DFT results

Compound  System  Theory  Remark  Apparent activation energy relative to the gas-phase reactant [eV]
CH3CH2OH(ad) → CH2CH2OH(ad) + H(ad) on Mo(110) with toluene precoverage 1.1 nm⁻²  supercell area of 1.75 nm²  r2SCAN+rVV10//rev-vdW-DF2  the same calculation in rev-vdW-DF2 missed its lab check on clean surfaces' barriers; any barrier to entering the layer is left out  -0.21